First-principles data

[PBEsol] Sc2GaAlN4 in P3m1: lowest q = 0 optical phonon frequency ν_opt (minus sign if imaginary) = 101.8 cm-1, ε_∞ (isotropic average) = 6.205, long-wavelength refractive index n_∞ averaged over polarisation directions = 2.491, birefringence Δn (n_e − n_o) = 0.002
[HSE06] RhAu in I41/amd, on the lattice of RhPt: lowest q = 0 optical phonon frequency ν_opt (minus sign if imaginary) = 154.7 cm-1
[PET-OMat-S (machine-learned potential)] HfNi4Al3 in P4/mmm: lowest q = 0 optical phonon frequency ν_opt (minus sign if imaginary) = 99.40 cm-1
[PBEsol] HfZrRh₂P₂ in R3m, no. 160: lowest q = 0 optical phonon frequency ν_opt (minus sign if imaginary) = 92.66 cm-1, ε_∞ (isotropic average) = 15.88, long-wavelength refractive index n_∞ averaged over polarisation directions = 3.985
[r2SCAN] PbZn3Se3Te in R3m, on the lattice of CdZn3Se3Te: lowest q = 0 optical phonon frequency ν_opt (minus sign if imaginary) = -27.55 cm-1
[HSE06] MnNi7 in Fm-3m: lowest q = 0 optical phonon frequency ν_opt (minus sign if imaginary) = 133.2 cm-1
[PBEsol] Ga₃AlN₄ in R3m, no. 160, -0.8% [112̄0] uniaxial strain: lowest q = 0 optical phonon frequency ν_opt (minus sign if imaginary) = 102.1 cm-1
[LDA+SOC] LaOBr in P4/nmm, no. 129, at a pressure of 1 GPa: lowest q = 0 optical phonon frequency ν_opt (minus sign if imaginary) = 103.1 cm-1
[r2SCAN] YSF in Pnma, no. 62, -2% (001) biaxial strain: lowest q = 0 optical phonon frequency ν_opt (minus sign if imaginary) = 40.04 cm-1, ε_∞ (isotropic average) = 4.225, long-wavelength refractive index n_∞ averaged over polarisation directions = 2.055
[MACE-MPA-0 (machine-learned potential)] CaAu₂Se₂ in P3̄m1, no. 164: lowest q = 0 optical phonon frequency ν_opt (minus sign if imaginary) = 27.12 cm-1
[PET-OMAD-S (machine-learned potential)] Ba2SrMg2As4 in C2/m: lowest q = 0 optical phonon frequency ν_opt (minus sign if imaginary) = 73.38 cm-1
[SevenNet-0 (machine-learned potential)] Li₂NbBiO₆ in R3̄, no. 148: lowest q = 0 optical phonon frequency ν_opt (minus sign if imaginary) = 79.60 cm-1